We ran PET-OMat-S (machine-learned potential) on rhombohedral intermetallic MoW₃Cr₉ [R3m] and found that its bulk modulus is 240 GPa.
We ran PET-MAD-S 1.6 (machine-learned potential) on monoclinic intermetallic Mg₂La₃In₄ [C2/m] and found that its bulk modulus is 50 GPa.
When orthorhombic Cd₂HgS₂Se [Cmc2₁] is calculated with Stillinger-Weber (force field), the bulk modulus is 59 GPa.
We ran SevenNet-l3i5 (machine-learned potential) on rhombohedral Cs₂K₂CdAsP [R3m] and found that its bulk modulus is 13 GPa.
We ran PBEsol on rhombohedral intermetallic Sr₄MgIn₃ [R-3m] and found that its bulk modulus is 29 GPa.
We ran PET-OMat-S (machine-learned potential) on monoclinic intermetallic CrFe₂Pd₈ [C2/m] (remark: not the ground state) and found that its bulk modulus is 130 GPa.
We ran MACE-MPA-0 (machine-learned potential) on tetragonal K₄Ca₄As₃P [I4mm] and found that its bulk modulus is 24 GPa.
When monoclinic intermetallic V₅Al₂ [C2/m] is calculated with PET-OMat-S (machine-learned potential), the bulk modulus is 154 GPa.